First-principles data

| Compound | Space group | Case | Method | Remark | Result |
|---|---|---|---|---|---|
| removal of one chlorine atom from an isolated CuCl(NH2) molecule to leave Cu(NH2) | - | - | r²SCAN-D4//ωB97X-D3(BJ) | not checked against measurements; the double hybrid and the other functionals disagree | bond dissociation energy (BDE) at 0 K 4.00 eV |
| gaseous Hf(MeCp)2Me(OMe)⁺ | - | doublet, cation of: methoxo(methyl)bis(methylcyclopentadienyl)hafnium | ωB97X-D3(BJ) | - | MeCp-Hf-MeCp angle 132 degrees; smallest MeCp-Hf-O angle 110 degrees; largest MeCp-Hf-O angle 111 degrees |
| Si at the (11-21)[1-100] symmetric tilt grain boundary in hcp Ru | - | substituting for Ru, 2.39 solute atoms per nm² | r²SCAN + Landauer transport | this method missed its lab check on pure metals' clean boundaries; the solute changed the boundary's structure; may not be converged | additional specific resistance due to the solute 0.149 fΩ m²; RA product 0.545 fΩ m²; average probability of electron reflection 46.1 %; Landauer conductance per unit area 0.8450 ×10¹⁵ S/m² |
| alpha-trisilicon tetranitride | - | gallium-for-silicon substitution (Ga_Si), 6c Wyckoff site, 4 N neighbors, mean distance 1.73 Å | r²SCAN with HSE06 band edges + a polaron self-interaction correction | such peaks were too low in GaN; this method missed its lab check on levels | luminescence band maximum for radiative capture of an electron by the defect with charge 0 4.25 eV |
| interstitial H near the SiO2/4H-SiC interfaces on both polar faces | - | 7.0 Å into the 4H-SiC from interface 2, the C face, (000-1), of 4H-SiC against SiO2, bonded to 1 C + 1 Si at charge +1, bonded to 4 Si at charge -1 | HISS | one site in one model; the same calculation in HSE06 missed its lab check | defect effective U parameter centered on charge state 0 -1.55 eV |
| the gas-phase dissociative ionization e⁻ + SiCl2(NHMe2) → SiCl2 + HNMe2⁺ + 2 e⁻ | - | - | B2GP-PLYP-D3(BJ)//ωB97X-D3(BJ) | not checked against measurements | thermochemical threshold at 0 K 9.40 eV |
| 3C-SiC (F-43m) with B on 3.12% of the C sites (1.5×10²¹ cm⁻³) | - | periodic array of neutral dopants, at the undoped r2SCAN lattice, no spin-orbit coupling | DFT (r2SCAN) | the same calculation in HSE06 missed its lab check | calculated shift in bandgap energy from the undoped to the doped crystal (host-like band edges) -0.220 eV |
| H at an interstitial site in amorphous In-Ga-Zn oxide (In:Ga:Zn = 3:1:2 at. ratio) | - | N = 168 atoms, sample 3 | DFT (r2SCAN) | a learned potential made the glass; not checked against measurements | site-averaged energy over all O sites above the lowest-energy form found, q = +1 0.83 eV; σ(E) across all O sites at charge +1 0.37 eV |
| InGaZnO4 in a low-density amorphous state at 5.53 g/cm³ | - | In atom (bonded to 6 O; to 5 O without the defect; 1.72 Å from the defect) at an O vacancy (charge +2; the missing O was bonded to 3 In and 1 Ga; nearest metals In at 1.7 Å, Ga at 2.5 Å, In at 2.5 Å, In at 2.6 Å and Zn at 3.0 Å) | HSE06 on r²SCAN geometries | such values missed their lab check, which had only other elements; a learned potential made the glass; includes a lasting rearrangement of the glass | quadrupole coupling constant C_Q of ¹¹⁵In -237 MHz |
| F solute occupying an interstitial site at a Σ75 (3 -4 0)/(2 -11 10) asymmetric boundary in bcc Mo, θ = 52.2° | - | site ranked 3 of 129 by stability with a machine-learned interatomic potential (1 = most stable), 0.67 solute atoms/nm² | DFT (r2SCAN) | not checked against measurements | energy of segregation from the most favorable bulk Mo site (negative for exothermic segregation) -2.94 eV |
| zirconium disilicide | Cmcm, #63 | O atoms dispersed at random in the lattice interstices, 2.9 defects per 100 lattice sites | DFT (PBEsol) | - | minimum interatomic distance r_min for O-O pairs 3.06 Å; smallest separation between any oxygen atom and its nearest zirconium neighbour 2.08 Å; smallest separation between any oxygen atom and its nearest silicon neighbour 1.65 Å; minimum interatomic distance r_min for Zr-Zr pairs 3.48 Å; smallest separation between any zirconium atom and its nearest silicon neighbour 2.60 Å; minimum interatomic distance r_min for Si-Si pairs 2.35 Å |
| Si(100)-(2×1):Br with one Br on each dimer atom | - | etch step (*Si)2SiBr2 → the surface without it + SiBr2(g) (SiBr2 leaving; once the site has reacted with 1 HBr), lateral cell area of 1.18 nm² | rev-vdW-DF2//r²SCAN+rVV10 | r2SCAN+rVV10 missed its lab check on desorption; includes the strain of a crowded layer | reaction energy to the separated products 1.83 eV; desorption energy (E_des) of the gas-phase product 0.50 eV |
| gas-phase dissociation SiH3(tBu) → SiH2(tBu) + H | - | - | r²SCAN-D4//ωB97X-D3(BJ) | not checked against measurements | bond dissociation energy (BDE) at 0 K 3.74 eV |
| 4H-carborundum | P63mc, #186 | nitrogen interstitial (N_i), 4H polytype, charge +2, spin 1/2, about Cs symmetry, nucleus: Si with 4 C at 1.84 to 1.90 Å, 2.67 Å from the atom with the most spin | PBEsol on HSE06 geometries | - | spin density integrated over the atom's Voronoi cell 0.054 electrons |
| Ge(OH)3-OSi(OH)3 in water | - | starting structure, before any attack on the bond at the dash | ωB97M-V/SMD//B3LYP-D4 | - | Ge-O WBO (bond to leaving group) 0.70; IAO charge on the central Ge atom 1.81 e; IAO charge on the leaving O -0.99 e; HOMO energy level (E_HOMO) -11.468 eV; lowest unoccupied MO energy (orbital may be spatially diffuse) 0.370 eV |
| MgO | Fm-3m | F on O's site, charge +1, atom: Mg with 5 O at 2.01 to 2.08 Å and 1 F at 2.21 Å, 2.2 Å from the defect | DFT (r2SCAN) | - | Mg Bader charge q (ground state) 1.67 e; Bader charge difference Δq of Mg (defective minus pristine crystal) 0.00 e |
| amorphous In-Ga-Zn oxide (In:Ga:Zn = 1:1:2) | - | O atom (neighbours Ga at 1.86 Å (which has 4 O), Zn at 1.97 Å (4 O), In at 2.04 Å (5 O); 3.13 Å from the defect) at an O vacancy (charge 0; the missing O was bonded to 1 In and 2 Ga; nearest metals Ga at 1.5 Å, Ga at 1.6 Å, In at 2.3 Å, Zn at 3.1 Å and Ga at 3.4 Å) | DFT (r2SCAN) | not checked against measurements; a learned potential made the glass; with the core hole its sign may differ | O 1s XPS binding energy shift (initial-state approximation) referenced to the mean of all O sites in the defect-free film 0.15 eV; O 1s binding energy shift in the initial-state approximation, relative to the same atom without the defect 0.25 eV |
| Mo at the Σ11 (113)[1-10] symmetric tilt grain boundary in fcc Ir | - | solute in place of Ir, solute density per area 1.17 nm⁻² | PBEsol + Landauer transport | the same calculation in r2SCAN missed its lab check on pure metals' clean boundaries; the solute hardly binds there; the solute's site lies off the boundary plane; may not be converged | additional specific resistance due to the solute 0.057 fΩ m²; RA product 0.335 fΩ m²; average probability of electron reflection 40.8 %; Landauer conductance per unit area 1.215 ×10¹⁵ S/m² |
| F occupying the oxygen site in amorphous 2:1:3 In-Ga-Zn oxide | - | - | DFT (r2SCAN) | a learned potential made the glass; not checked against measurements | σ(ΔE_rxn) over sites for filling V_O from ½F2 (q = 0 → +1, EF = EC) 0.48 eV |
| dissociative electron attachment to gas-phase XeF4 yielding XeF3⁻ + F | - | - | ωB97M-V//ωB97X-D3(BJ) | not checked against measurements | thermochemical threshold at 0 K -2.04 eV |
| interstitial B at the Σ9 (221)[1-10] symmetric tilt grain boundary in CsCl-type RuAl | - | 1.25 solute atoms per nm² | RPBE | not checked against measurements | minimum E_seg with respect to an equivalent bulk RuAl site (negative if bound) -1.57 eV |
| vanadium(IV) carbide | Fm-3m, #225 | migration of the hydrogen interstitial, 1 × 10⁵ Pa H2, excl. tunneling, ideal dilute solution assumed with no compound forming | PBEsol + harmonic transition-state theory on rescaled r²SCAN geometries and vibrations | not checked against measurements; run without spin, though r2SCAN would give the crystal moments | log10 permeability in atoms/(m·s) at 100 °C -5.4; log10 permeability in atoms/(m·s) at 400 °C 5.7; log10 permeability in atoms/(m·s) at 800 °C 10.8 |
| gas-phase dissociative electron attachment e⁻ + Ge(OEt)2 → Ge(OEt)⁻ + OEt | - | - | B2GP-PLYP-D3(BJ)//ωB97X-D3(BJ) | not checked against measurements; a structure keeps a stray imaginary mode | thermochemical threshold at 0 K 3.38 eV |
| O vacancy decorated with NH near the interface of amorphous HfO2 on amorphous InGaZn4O7 | - | 0.6 Å into the a-InGaZn4O7 from interface 1 | hybrid DFT (HSE06) | one site in one model; a metastable level; the glass itself may hold the carrier; this method missed its lab check | trap energy ET − EV for the +1/0 transition, with respect to the a-InGaZn4O7 valence band 0.92 eV |
| trivalent silicon defect (bonded to two Si and one O) capped with Cl near the (001) Si/HfO2 interface | - | d = 0.6 Å into Si, interface 2: lower Si(001)/HfO2 | DFT (r2SCAN) | one site in one model; shallow levels aren't counted; a lower structure may be missing | charge state of lowest formation energy over the whole Si band gap 0.00 e |
| SiN:H (amorphous, H content 20 at.%, model Si44N62H26) | - | reaction Si-N + HF → Si-F + H-N of one molecule with one Si-N bond, single representative site, r(Si–N) = 1.76 Å, 4 N on the attacked Si, 1 H + 2 Si on the leaving N, angles to the bond 103°/121° | r²SCAN+rVV10 | this method missed its lab check on reaction energies; the glass is a bond-switching model; the attacked bond doesn't fully break | reaction free energy (25 °C, 1 bar of each gas) 0.64 eV; reaction free energy (400 °C, 1 bar of each gas) 1.25 eV; reaction free energy (900 °C, 1 bar of each gas) 2.05 eV |
| the aqueous equilibrium [B(OH)3] + C6H8O7 ⇌ [B(C6H6O7)(OH)(H2O)] + H2O | - | ligand, in any protonation state: citrate | PBE0-D3(BJ)/SMD//B3LYP-D4 with no outer waters | not checked against measurements, and ωB97M-V/SMD's mean absolute error on binding constants is 8.1 log units | logarithm of the equilibrium constant (log_10 K) at 25 °C -2.3 |
| an O vacancy near the interface of amorphous SiO2 on amorphous InGaZnO4 (model 2) | - | 1.8 Å into the amorphous SiO2 from interface 1, total charge +1, reaction: among the atoms of Si-H-Si, a step that breaks In-O, In-O, Zn-O, O-Si and Si-H and forms In-O, In-O, Si-Si and O-H | r²SCAN + transition-state theory with a kT/h prefactor | one path at one site in one model; a more direct path may be much lower; more than one step, with one saddle converged; not checked against measurements | log10 of the ZPE-corrected forward rate constant in s⁻¹ at 125 °C -30.3; log10 of the ZPE-corrected forward rate constant in s⁻¹ at 400 °C -12.4 |
| gaseous ZrCl(NMe2)2 | - | name: chlorobis(dimethylamido)zirconium | ωB97M-V//ωB97X-D3(BJ) | - | ΔE_relax (cation, neutral geometry → cation geometry) -0.12 eV; ΔE for anion relaxation from the neutral equilibrium structure -0.08 eV |
| surface step Rh(CH2CHCH2)* + O* → Rh* + CH2CH(CH2)O* on the Rh(211) surface | - | - | harmonic transition-state theory on RPBE//rev-vdW-DF2 | - | common logarithm of the rate constant of the forward reaction in s⁻¹ per site, at 200 °C and unit coverages -9.4; common logarithm of the rate constant of the forward reaction in s⁻¹ per site, at 300 °C and unit coverages -5.7; common logarithm of the rate constant of the forward reaction in s⁻¹ per site, at 400 °C and unit coverages -3.0; common logarithm of the rate constant of the back reaction in s⁻¹ per site, at 300 °C and unit coverages 8.2 |
| neutral Pd atom interacting with a neutral La atom in vacuum | - | lowest-energy electronic solution found, vs. two non-interacting atoms | scalar-relativistic PBE0 | not checked against measurements | interaction potential at an internuclear distance of 0.35 Å 9400.1 eV; interaction potential at an internuclear distance of 0.4 Å 6535.6 eV; interaction potential at an internuclear distance of 0.45 Å 4708.7 eV; interaction potential at an internuclear distance of 0.5 Å 3466.1 eV; interaction potential at an internuclear distance of 0.6 Å 1929.7 eV; interaction potential at an internuclear distance of 0.7 Å 1116.6 eV |
| wurtzite Ga0.75Sc0.25N with 16.7% Lu on the cation sublattice | - | zero pressure, single Ga28Sc12Lu8N48 SQS realization, uniform (no nucleation or domain walls) switching through the layered hexagonal structure | DFT (PBEsol) | the same calculation in r2SCAN+rVV10 missed its lab check; real films switch at far lower fields | forward intrinsic coercive field (maximum-slope estimate from the switching path) 13.1 MV/cm; backward intrinsic coercive field (maximum-slope estimate from the switching path) 13.6 MV/cm |